compound  symmetry  functional  D(E) averaged from about 0.2 eV below to about 0.2 eV above E$_{F}$ [states/eV per atom]
AlB4Sb5  R3m  r2SCAN meta-GGA  0.093